Si2CGe in P3m1, trigonal, (10-10) biaxial strain, ε = +2% / DFT-LDA / DOS near EF (about ±0.2 eV): 0.242 states/eV per atom / strain energy: 8.582 meV/atom / direction-averaged in-plane stress σip (positive for tension): 4.678 GPa
TiSe2 in P-3m1, trigonal, using the HfSe2 cell parameters / DFT-LDA (remark: doubtful) / DOS near EF (about ±0.2 eV): 0.295 states/eV per atom
Y2In in P63/mmc, hexagonal / vdW-DF-cx / DOS near EF (about ±0.2 eV): 1.303 states/eV per atom
La2Ni2I in P-6m2, -2.25% biaxial strain in the (11-20) plane / DFT (PBE) / DOS near EF (about ±0.2 eV): 0.917 states/eV per atom / strain energy: 5.779 meV/atom / direction-averaged in-plane stress σip (positive for tension): -1.505 GPa